Simulation summary

Calculations on a near-interface Si dangling bond backed by three O, SiO₂ on Si₀.₇₅Ge₀.₂₅(001) strained to Si (3.6 Å into the amorphous SiO2 from interface 2) with r2SCAN (remark: one site in one model; shallow levels aren't counted) yield a defect charge q stable over the whole Si₀.₇₅Ge₀.₂₅ bandgap of 0.00 e.

With r2SCAN, we obtain for a Si dangling bond (backed by two Ge and one O) with B in place of the Si near the interface of HfO2/SiO2 on Si0.75Ge0.25(001) strained to Si (0.4 Å into the Si0.75Ge0.25 from interface 4, the lower (001) face of Si0.75Ge0.25 against SiO2) (remark: one site in one model; shallow levels aren't counted) a defect charge q stable over the whole Si₀.₇₅Ge₀.₂₅ bandgap of 0.00 e.